| Formula | Symmetry | System | Method | Remark | Result |
|---|---|---|---|---|---|
| sapphire (Al2O3) | - | interstitial platinum atom, in the q = 0 charge state | r2SCAN | such values missed their lab check, which had only other elements | ΔEB(Al 2p) w.r.t. perfect bulk (initial-state approx., 1 atom, 2.2 Å from defect center) -0.26 eV; initial-state Al 2p core-level binding energy shift relative to pristine bulk for an atom 2.4 Å from the defect center (3rd highest value among 3 inequivalent site types at that distance) -0.10 eV; aluminum 2p initial-state chemical shift in binding energy, referenced to the perfect lattice, for the atom with the 2nd highest value among 3 distinct kinds lying 2.4 Å from the centre of the defect -0.03 eV; aluminum 2p initial-state core-level shift (CLS) in binding energy with respect to the pristine crystal, for the one atom with the highest value among 3 inequivalent types 2.4 Å from the center of the defect 0.04 eV; ΔEB(Al 2p) w.r.t. perfect bulk (initial-state approx., 1 atom, 2.6 Å from defect center) 0.41 eV; ΔEB(Al 2p) w.r.t. perfect bulk (initial-state approx., 1 atom, 2.9 Å from defect center) 0.11 eV |
| Cu single atom on a free-standing 1H-TaS2 monolayer with a single O-for-S substitution in the top S layer | - | - | rev-vdW-DF2 | the same calculation in r2SCAN+rVV10 missed its lab check | Eb at the lowest-energy site, relative to the free atom (positive = bound) 3.09 eV; saddle-point energy for permeation relative to the free atom -0.25 eV; ΔE at the most stable site vs. bulk Cu 0.51 eV; energy relative to bulk Cu at the transition state for passing through 3.35 eV; energy at the most stable site relative to an adatom on the pristine sheet -0.02 eV; energy relative to an adatom on the pristine sheet at the transition state for passing through 2.81 eV |
| RuO4 adsorbate on a hydroxylated TiO2(001) anatase surface with a terminal OH coverage of 4.7 per nm² | - | undissociated, 0.78 molecules/nm² | r2SCAN+rVV10 | the real surface's reconstruction is left out | shortest O-H···O hydrogen bond length, from surface H to acceptor O 1.98 Å; largest change in Ru-O bond length on adsorption 0.009 Å |
| amorphous In-Ga-Zn-O (In:Ga:Zn = 3:2:1) | - | In atom (neighbours O at 2.04, 2.06, 2.11, 2.22 and 2.36 Å; nearest metal Ga at 3.17 Å; 2.56 Å from the defect) at an O vacancy (charge +1; the missing O was bonded to 1 In, 1 Ga and 1 Zn; nearest metals Ga at 1.9 Å, Zn at 2.5 Å, In at 2.6 Å, In at 3.1 Å and Ga at 3.4 Å) | LAK on r2SCAN geometries | not checked against measurements; a learned potential made the glass; it may ionize in a larger cell; the isotropic part lacks core polarization; this form is never the stable one in HSE06 | ¹¹⁵In isotropic hyperfine coupling constant 78.0 MHz; smallest-magnitude principal value of the ¹¹⁵In hyperfine tensor 76.0 MHz; ¹¹⁵In HFCC (intermediate-magnitude principal component) 77.0 MHz; A_max(¹¹⁵In) (hyperfine principal value of largest magnitude) 81.0 MHz |
| Ir | #225 | substrate-free layer, 0.77 nm thick, parallel to the (100) plane, 4-atomic-layer slab, ordered F adsorption on the top side at a coverage of 6.7 × 10¹⁴ atoms/cm² | r2SCAN | - | density of states at the Fermi energy per conductor atom 1.29 states/(eV atom) |
| CHCC* fragmentation step giving CH* + C2* on an Cu(111) slab | - | - | RPBE//rev-vdW-DF2 | - | energy barrier for the surface reaction from the adsorbed initial state 1.83 eV |
| layered hexagonal (held flat) ZnO with Cd on 50% of the cation sites | - | stress-free, one quasi-random Zn24Cd24O48 cell | HSE06 on r2SCAN+rVV10 geometries | this method missed its lab check | calculated energy band gap (counting any defect levels) 1.65 eV |
| the reaction HBr* + O* → OH* + Br* on Si-terminated hexagonal MoSi2(10-11) | - | - | r2SCAN+rVV10//rev-vdW-DF2 | the same calculation in rev-vdW-DF2 missed its lab check | activation energy Ea (reference: reactants adsorbed separately) 0.19 eV |
| SiO2/Si(111) interface | - | O atom (bonded to 2 Si at 1.59 to 1.60 Å with an angle of 164°; 6.0 Å into the amorphous SiO2 from the interface) in a stack | r2SCAN ΔSCF on HSE06 geometries | atoms' shifts narrowly missed their lab check; one small model of the interface | O 1s binding energy shift relative to the average inside the amorphous SiO2 0.03 eV |
| amorphous InGaZnO4 generated with a cooling rate of 270 K/ps | - | O atom (bonded to 1 In, 1 Ga and 2 Zn; 3.46 Å from the defect) at interstitial H (charge +1; as a hydroxyl; nearest metals Ga at 2.3 Å, Zn at 2.5 Å, Zn at 2.7 Å, In at 2.8 Å and In at 3.5 Å) | LAK on r2SCAN geometries | such values missed their lab check; a learned potential made the glass; includes a lasting rearrangement of the glass | ¹⁷O quadrupolar coupling constant C_Q 2.23 MHz |
| Si–Sb pair (neutral atoms, isolated) | - | lowest-energy state found, μ > 0 for Sb(δ+) polarity | scalar-relativistic r2SCAN | - | electric dipole moment at an internuclear distance of 1.3 Å 0.31 D; electric dipole moment at an internuclear distance of 1.4 Å 0.17 D; electric dipole moment at an internuclear distance of 1.5 Å 0.07 D; electric dipole moment at an internuclear distance of 1.6 Å -0.01 D; electric dipole moment at an internuclear distance of 1.8 Å -0.10 D; electric dipole moment at an internuclear distance of 2 Å -0.16 D |
| NH2/NH-terminated amorphous Si3N4 (4.3 NH2/nm², 4.3 NH/nm²) | - | HfCl4 adsorbed, 1.16 nm² slab cell, gas phase at 10 Pa | transition-state theory on ωB97M-V//r2SCAN+rVV10 | not checked against measurements; one patch of a glass that a learned potential made; the slab has a lower form | common logarithm of the fraction of sites occupied by the intact molecule at equilibrium at 250 °C, disregarding reactions 0.0 |
| α-cristobalite SiO2(101) with an F coverage of 4.9 nm⁻² | - | top Si atom (originally bonded to 3 O and 1 F) carrying 1 NH2 (the surface has 1 F fewer), surface unit cell of 1.63 nm² | r2SCAN+rVV10 | - | Bader atomic charge of Si 3.33 e; Q_Bader(ligands, total) -0.77 e; outward atomic displacement of Si 0.05 Å; shortest surface bond of the Si atom 1.62 Å; number of surface atoms still bonded to the Si atom 3 |
| gaseous WMe | - | name: methyltungsten | ωB97M-V//ωB97X-D3(BJ) | - | multiplicity of the electronic ground state 6 |
| amorphous In-Ga-Zn-O (In:Ga:Zn = 2:1:1) | - | O atom (neighbours Ga at 1.89 Å (which has 4 O), In at 2.11 Å (6 O), Zn at 2.14 Å (4 O), In at 2.25 Å (6 O); 3.95 Å from the defect) at an O vacancy (charge +2; the missing O was bonded to 2 In, 1 Ga and 1 Zn; nearest metals Zn at 2.2 Å, Ga at 2.4 Å, In at 2.4 Å, In at 2.6 Å and Zn at 3.5 Å) | r2SCAN with a full core hole | such values missed their lab check; a learned potential made the glass | O K-edge XAS onset shift vs. the same atom in the defect-free structure 0.22 eV; E_centroid(with defect) − E_centroid(without defect) for the same atom's O K-edge absorption 0.05 eV |
| one additional H atom incorporated in an amorphous WSi2 matrix | - | mean of per-cell values, not corrected for tunneling | RPBE + harmonic transition-state theory on rescaled r2SCAN geometries and vibrations | not checked against measurements; a cell of the glass isn't fully settled; the chain of hops may not join up in DFT; for H in metallic glasses such barriers are mostly above the measured ones; a learned potential made the glass; may be off by several orders of magnitude | log₁₀(D/m² s⁻¹) at 25 °C -23.0; log₁₀(D/m² s⁻¹) at 100 °C -19.7; log₁₀(D/m² s⁻¹) at 400 °C -13.8 |
| clean Ru(0001) | - | reaction Ru(EtCp)2 → C14H17Ru* + H* (by C-H scission; Ru(EtCp)2 = bis(ethylcyclopentadienyl)ruthenium) at a full inhibitor layer of acetylacetone (enol) (bound by Hacac → C5H7O2* + ½ H2; 2.5 per nm²), less one molecule per cell,, 1.57 nm² slab cell, gas phase at 10 Pa | transition-state theory on optB88-vdW//r2SCAN+rVV10 | not checked against measurements; assumes that the H is carried off; with estimated vibrations | log10 of the net rate per site in s⁻¹ at 150 °C, for this reaction in the absence of competing ones 4.1; log10 of the net rate per site in s⁻¹ at 250 °C, for this reaction in the absence of competing ones 3.5; log10 of the net rate per site in s⁻¹ at 350 °C, for this reaction in the absence of competing ones 2.8 |
| hydroxylated monoclinic HfO2(-111), with 2.3 terminal OH and 2.3 bridging OH per nm² | - | surface O atom (bonded to Hf, and to Si of the adsorbate; accepting an H bond from O; level with the adsorbate-free surface's top heavy atom) beside the adsorbed product of the step O-H* + SiMe3Cl → O-SiMe3* + HCl, coverage 0.76 per nm² | PBEsol ΔSCF on r2SCAN+rVV10 geometries | its lab check passed, but had no case like this; the product may have lower forms | O 1s XPS peak position on a binding-energy scale zeroed at the adsorbate-free surface's vacuum level and calibrated with one measured line 535.29 eV; oxygen 1s core-electron binding energy shift (ΔCEBE) from the same level in the substrate -0.06 eV |
| bare p(2×2) buckled-dimer (100) surface of silicon modified by adding 10.2 chlorine atoms per square nanometer | - | recoil ejection of SiCl3 from the surface, individual trajectory after a 3.347 eV surface-normal kick toward the vacuum on SiCl3 as a whole, linked to the slab by 1 Si–Si bond, its Si located 1.03 Å below the uppermost atom, 1.18 nm² cell at 0 K | r2SCAN molecular dynamics | - | net rise of the SiCl3 over the first 23.68 fs 0.5 Å; net rise of the SiCl3 over the first 55.48 fs 1.06 Å; net rise of the SiCl3 over the first 91.25 fs 1.52 Å; net rise of the SiCl3 over the first 158.82 fs 2.02 Å |
| amorphous In-Ga-Zn-O (In:Ga:Zn = 2:1:2) | - | Zn atom (neighbours O at 1.93, 1.95 and 1.97 Å; H at 1.71 Å; nearest metal Zn at 2.77 Å; 1.71 Å from the defect) at interstitial H (charge -1; as H on metal; nearest metals Zn at 1.7 Å, Zn at 1.7 Å, In at 2.7 Å, In at 3.2 Å and Zn at 3.4 Å) | LAK on r2SCAN geometries | such values missed their lab check; a learned potential made the glass; usually not the lowest form at this charge | ⁶⁷Zn quadrupolar coupling constant C_Q 10.0 MHz; electric field gradient asymmetry parameter 0.28 |
| bare W(110) | - | surface W atom (bonded to 10 W, and to P of the adsorbate; level with the adsorbate-free surface's top heavy atom; one of 2 alike) beside reacted PH3 (split into HP (on W) and 2 × H (on W)), coverage 0.88 per nm² | r2SCAN+rVV10 | other products may be lower | lower end of the W–W bond-length range 2.68 Å; d_max(W–W) 3.36 Å; interatomic distance of the W-P bond (substrate to adsorbate) 2.38 Å |
| F_O in amorphous In-Ga oxide (In:Ga = 1:1) | - | O site, d(Ga–O) = 1.85, 1.88, 2.04 Å in the defect-free cell, EF = E_CBM, chemical potentials from ½F2 and ½O2 | HISS | a learned potential made the glass; not checked against measurements; one site in one model; includes a lasting rearrangement of the glass | formation energy in charge state +1 -0.33 eV |
| otherwise H-covered 4H-SiC(11-20) | - | reaction SiH4(g) → SiH3* + H* (dissociative adsorption; SiH3 goes to the C atom and H to the Si atom) at two bonded surface atoms (bare Si and bare C), 1.07 nm² cell | transition-state theory on RPBE//r2SCAN+rVV10 | r2SCAN+rVV10 missed its lab check on barriers | log10 r (r in s⁻¹ per free site), from the gas phase at 1 Torr and 1100 °C 0.7; log10 r (r in s⁻¹ per free site), from the gas phase at 1 Torr and 1350 °C 1.0; log10 r (r in s⁻¹ per free site), from the gas phase at 1 Torr and 1600 °C 1.3 |
| Ni–Tl pair (neutral atoms, isolated) | - | lowest state found, referenced to the free atoms | scalar-relativistic LDA | not checked against measurements | interaction energy at a separation of 0.35 Å 7974.5 eV; interaction energy at a separation of 0.4 Å 5442.8 eV; interaction energy at a separation of 0.45 Å 3843.6 eV; interaction energy at a separation of 0.5 Å 2769.5 eV; interaction energy at a separation of 0.6 Å 1464.6 eV; interaction energy at a separation of 0.7 Å 809.6 eV |